DFT results

r2SCAN+rVV10 with HSE06 band edges gives Fe_i in rhombohedral indium monoselenide (remark: a lower state may be missing; such peaks were too low in GaN) an emission peak if radiative (electron capture at charge +2) of 0.66 eV. r2SCAN with HSE06 band edges predicts that Sr_Al in luzonite-type Ga0.75Al0.25As (alloy with an ordered atomic arrangement) (remark: a lower state may be missing; such peaks were too low in GaN; this method missed its lab check on levels) has an emission peak if radiative (electron capture at charge 0) of 1.05 eV. r2SCAN with HSE06 band edges predicts that Bi on In's site in InAl3P4 (space group P-43m) (an ordered alloy) (remark: such peaks were too low in GaN) has an emission peak if radiative (hole capture at charge 0) of 1.08 eV. r2SCAN with HSE06 band edges gives interstitial W in InAl3As4 (space group P-43m) (an ordered alloy) (remark: a lower state may be missing; such peaks were too low in GaN) an emission peak if radiative (hole capture at charge 0) of 0.94 eV.